According to r2SCAN+rVV10, V(P)^0 in orthorhombic MoCoP in No. 62 (24-atom host supercell) has a density of states within about 0.4 eV of the Fermi level of 0.652 states/eV per atom.
At the PBEsol level, Xe(i)^0 in rhombohedral BaMgAgGa in No. 160 (32-atom host supercell) shows a largest shift of a host atom of 4.342 Å.
At the r2SCAN-L level, P(Se) in orthorhombic ordered PbSe0.5Te0.5 in No. 25 (site fraction 1/8) (remark: doubtful: it includes the strain energy of another functional's geometry) shows a substitution energy of 2.12 eV.
According to HSE06, the (10-10) surface of Sr2RuGa3 in P63/mmc (9.9 Å film) has a theoretical band gap of 0.00 eV.
At the r2SCAN+D3(BJ)-ATM level, Al(Ge) (4-fold site) in tetragonal Sr2ScIr4Ge3 in No. 115 (site fraction 1/12) shows a substitution energy of -0.39 eV.
According to mBEEF, monoclinic BeZn2TeSe2 in No. 8 (remark: doubtful: it includes the strain energy of another functional's geometry) has an energy of mixing from BeZn2Te3 and BeZn2Se3 in the P3m1 structure of 19.30 meV/atom.
At the r2SCAN level, a two-dimensional structure of monoclinic PdSnSe4 in No. 12 (4 monolayers) shows an electron affinity of 5.12 eV.
According to PBEsol, monoclinic La3SbO3 in No. 12 has a formation energy of -2.90 eV/atom.
At the PET-OMAD-S (machine-learned potential) level, monoclinic Al4NAsBiSb in No. 6 shows a formation energy of -0.23 eV/atom.
According to PBEsol, orthorhombic Zr3AlSe in No. 63 has a formation energy of -0.70 eV/atom.
At the PBEsol level, V(Te)^0 in orthorhombic Pd5Te in No. 65 (Pd-rich case, periodic cell with 36 atoms) shows a formation energy of 1.45 eV.
At the r2SCAN+D3(BJ)-ATM level, the (11-20) surface of In2Ga2PSb3 in P3m1 (4.3 Å film) shows an electron affinity of 3.71 eV.
According to PBEsol, a trigonal LaCuS2(11-20) slab in No. 156 (10.1 Å thick film) has a theoretical smallest direct gap of 1.692 eV.
At the r2SCAN+SOC level, a neutral vanadium-on-Mo antisite (next to 8 Mo) in tetragonal VMo8 in No. 139 (Mo-rich case, periodic cell with 27 atoms) (remark: doubtful: it includes the strain energy of another functional's geometry) shows a formation energy of 0.03 eV.
At the r2SCAN level, a (11-20)-oriented film of KCuCl2 (film thickness ~10 Å, plane indexed on the ordered lattice, Na replacing the outermost K atoms) shows an ionization energy of 5.75 eV.
At the r2SCAN level, Pt(Au) in tetragonal YAuGa6 in No. 123 (site fraction 1/4) shows a lattice constant a of 4.418 Å, a lattice constant c of 7.748 Å, a mean distance from the doped site to its 8 nearest neighbours of 2.562 Å and a change in volume per atom of -1.039 %.
At the PBEsol+DMFT level, Au(Cu) in tetragonal CoNi2Cu in No. 123 (site fraction 1/8) shows a largest lasting moment of a d shell in the paramagnet of 1.127 μB and a largest instantaneous moment of a d shell of 1.693 μB.
According to HSE06, the (001) surface of Ca2Ni in Cmcm (6.0 Å film) (remark: doubtful: it includes the strain energy of another functional's geometry) has a surface energy of 0.55 J/m2.
According to HSE06, monoclinic LaCu6In6 in No. 12 has a density of states within about 0.4 eV of the Fermi level of 0.217 states/eV per atom.
At the PBEsol level, a tetragonal V2Sn(1 1 0) slab in No. 139 (6.9 Å thick film) shows a density of states within about 0.2 eV of the Fermi level of 1.415 states/eV per atom.
According to PBEsol, a MoSi2-type Au2Al(1 0 0) slab (8.3 Å thick film) has a density of states within about 0.2 eV of the Fermi level of 0.309 states/eV per atom.
According to r2SCAN+D3(BJ)-ATM, triclinic Ti2Ta4Nb in No. 2 has a volume of 17.6 Å³/atom.
At the HSE06 level, hexagonal Zr2Co12P7 in No. 174 (remark: doubtful: the run may have ended in a false, metastable or unconverged electronic or spin state) shows a density of states within about 0.4 eV of the Fermi level of 0.218 states/eV per atom, a spin polarisation near the Fermi level of 54.87 % and a largest spin moment on one atom of 1.749 μB.
According to MACE-MPA-0 (machine-learned potential), monoclinic SrBiO2Cl in No. 11 has a bulk modulus of 37 GPa.